Computed values

[WC] NiAs2O4 (space group P42/mbc), neutral As vacancy, 28-atom cell: net spin moment of the cell = 7 μB, largest spin moment on one atom = 1.612 μB
[GGA-PBEsol] Ti3Si3N8 (space group P-6), Ti-site Ga (Ga_Ti), 1/6 substitution (remark: doubtful: the moment doesn't fit the electron count, so bands are partly filled on this k-mesh): net spin moment of the cell = 0.845 μB, largest spin moment on one atom = 0.134 μB
[GGA-PBE] ordered VCl1.5Br1.5, Cl-site S (S_Cl) in a sheet, 8.33% S doping: net spin moment of the cell = 15 μB, largest spin moment on one atom = 1.763 μB
[LAK] Mo4SSe7 (space group P3m1), neutral Se-on-Mo antisite (site 4 of 4), 36-atom cell (remark: doubtful): net spin moment of the cell = 0.354 μB, largest spin moment on one atom = 0.175 μB